DFT (r2SCAN) run on Al1 Ni1 [#221], Li diffusion by exchange with a vacancy, on Al's site, paired with a vacancy of Al (remark: not checked against measurements; an upper bound; activation energies built on it missed their lab check) finished: 3D migration barrier = 2.19 eV, peak energy of the highest impurity–vacancy exchange step, measured from the most strongly bound impurity–vacancy pair = 1.62 eV
optB88-vdW//rev-vdW-DF2 run on Al(N(CH₃)₂)2(2,4-pentanedionate) adsorbed on a (111)-oriented Al₃Sc substrate with a mixed Al/Sc terminating layer, acac: acetylacetonate (remark: the same calculation in rev-vdW-DF2 missed its lab check on binding energies) finished: harmonic Gibbs free energy of adsorption at 10 Pa and 200 °C = -0.55 eV, harmonic Gibbs free energy of adsorption at 10 Pa and 300 °C = -0.21 eV, harmonic Gibbs free energy of adsorption at 10 Pa and 400 °C = 0.12 eV
r²SCAN+rVV10 run on bare TiN(100), reaction [C6H13S]* + Ru(EtCp)2 → EtCp* + [C6H13S]Ru(EtCp) (Ru(EtCp)2 = bis(ethylcyclopentadienyl)ruthenium) at a full inhibitor layer of hexanethiol (bound by HexSH → C6H13S* + ½ H2; 5.6 per nm²), less one molecule per cell,, 1.78 nm² cell (remark: not checked against measurements; from a constrained structure, not a true saddle) finished: transition-state level, with the zero of energy at the separated reactants = 5.38 eV, activation energy from the adsorbed state = 6.09 eV
rev-vdW-DF2 run on the reaction Mo(NH)Br3* → MoBr3* + NH* on Mo/N-terminated β-Mo2N(001) (remark: this method missed its lab check; the program warned about an electronic state; a reactant or product has no intact minimum) finished: E_a from the adsorbed reactant = 1.07 eV
DFT (r2SCAN) run on Ru [#225], substitutional Os solute on the Ru site at a coherent (111) twin boundary (remark: this method missed its lab check) finished: Δγ per 1% of sites (dilute random solution estimate) = -0.1 mJ/m²
PBE0-D3(BJ) on r²SCAN+rVV10 geometries run on vitreous Al₃O₃N, reaction Al-O + H2O → Al-OH + H-O of one molecule with one Al-O bond, at one 1.77 Å bond picked for a low product, with the attacked Al bonded to 3 O and 1 N, and the leaving O to 3 Al at angles of 92° and 134° to the bond (remark: a learned potential made the glass) finished: calculated zone-center band gap of the bare supercell before adding the molecule = 5.47 eV
rev-vdW-DF2//r²SCAN+rVV10 run on amorphous Si₃N₄ with NH₂ and NH surface densities of 4.3 and 4.3 nm⁻², etch step (*N)3Si(NH2) + HF(g) + NH3(g) → (*N)3SiF + NH3(g) + NH3(g) (HF replacing NH2, with NH3 as the proton's relay), at the Si that starts bonded to N at 1.72, N at 1.75, N at 1.77 and N at 1.77 Å, whose 1.72 Å bond breaks, 1.16 nm² cell (remark: not checked against measurements; a lower adsorbed state, with the proton already passed, may exist; a proton is already shared or passed in the adsorbed state; one patch of a glass that a learned potential made; one site of one small amorphous model; the surface is metastable, as it has a lower form) finished: total adsorption energy of the two co-adsorbed reactants (negative for exothermic adsorption) = -1.48 eV
r²SCAN+rVV10 run on one In atom on free-standing monolayer 1H-MoS2 with one S vacancy in the upper face, at 4% biaxial tension, where it lands from above finished: net Bader charge of In = 0.49 e, Hirshfeld atomic spin moment, In = 0.70 μ_B, M_tot = 3 μ_B, d_min(In–Mo) = 3.02 Å
RPBE ΔSCF on r²SCAN+rVV10 geometries run on clean (110) surface of RuAl, Cl atom (bonded to Al and 2 Ru of the surface; one of 2 alike) of reacted SiCl4 (split into Cl2Si (on Ru) and 2 × Cl (on Al and Ru)), coverage 1.00 per nm² (remark: its lab check passed, but had no case like this; other products may be lower) finished: Cl 2p3/2 BE (vs. E_F, one-point calibration to experiment) = 198.91 eV
optB88-vdW on rev-vdW-DF2 geometries run on bare (0001)-oriented cobalt surface, ordered monolayer of the phosphonic acid C6H7O3P (R-PO(OH)2 → RPO3* + H2, R = phenyl), 3.17 molecules per nm², 1 per cell (remark: not checked against measurements; noisy by about 0.05 eV) finished: φ (uncoated substrate) = 5.24 eV
ωB97M-V/SMD//B3LYP-D4 run on third transition state in the aqueous cleavage of the V-O bond of VO(OH)2-OVO(OH)2 (a cluster model of V2O5) by F⁻, 3 further explicit waters, etchant at 1 mol/L, a path on which the metal first binds the new group; at this point: V-O breaks finished: Wiberg bond index (WBI) for the V-O bond to the departing group = 0.04, IAO charge on the central V atom = 1.48 e, charge of the departing O atom in the intrinsic atomic orbital basis = -0.82 e
rev-vdW-DF2 on r²SCAN+rVV10 geometries run on amorphous SiO2 of low density, one Ne atom, at one cell's lowest site, centred 3.08 Å from the nearest atom of the undisturbed glass, closest contact Ne to O 3.08 Å (remark: not checked against measurements; the glass is a bond-switching model) finished: ΔE_sol (free gas → dissolved state, negative if exothermic) = -0.09 eV
r²SCAN+rVV10 run on amorphous HfO2 with 6.7 OH per nm², (cyclopentadienyl)tris(dimethylamido)hafnium adsorbed on a full inhibitor layer of methanesulfonic acid (bound by MeSO3H + OH* → CH3SO3* + H2O; 4.2 per nm²), less one molecule per cell,, 1.19 nm² cell (remark: not checked against measurements; one patch of a glass that a learned potential made; the reference layer relaxed to a lower form) finished: E_ads of the molecule (negative = bound) = -0.92 eV
transition-state theory on optB88-vdW//r²SCAN+rVV10 run on Cu (111), bare, reaction Ta(NMe2)5 → C10H29N5Ta* + H* (by C-H scission; Ta(NMe2)5 = pentakis(dimethylamido)tantalum) at a full inhibitor layer of acetylacetone (enol) (bound by Hacac → C5H7O2* + ½ H2; 2.7 per nm²), less one molecule per cell,, 1.48 nm² cell, gas at 10 Pa (remark: not checked against measurements; a product has no bond to the surface, and might desorb; an unconfirmed saddle; the inhibitors move aside, over an unknown barrier; with estimated vibrations) finished: decadic logarithm of the reverse reaction rate constant, k in s⁻¹, at 250 °C = 10.3
DFT (r2SCAN) run on amorphous In-Ga-Zn oxide (In:Ga:Zn = 1:2:1), O atom (bonded to 1 In and 2 Ga; to 1 In, 2 Ga and 1 Zn without the defect; 3.45 Å from the defect) at interstitial H (charge +1; as a hydroxyl; nearest metals Zn at 2.3 Å, Ga at 2.5 Å, In at 2.7 Å, Zn at 2.8 Å and Ga at 3.0 Å) (remark: not checked against measurements; a learned potential made the glass; includes a lasting rearrangement of the glass; without the cell's charged background, about 0.2 eV higher per unit of positive charge; with the core hole its sign may differ) finished: O 1s XPS binding energy shift (initial-state approximation) referenced to the mean of all O sites in the defect-free film = -0.07 eV, ΔE_B(O 1s, initial state) with respect to the same site in the defect-free cell = 0.03 eV
RPBE//rev-vdW-DF2 run on the reaction SiHF2* → SiF2* + H* on Ir(211) (remark: not checked against measurements) finished: ΔE_rxn (species adsorbed separately) = -1.29 eV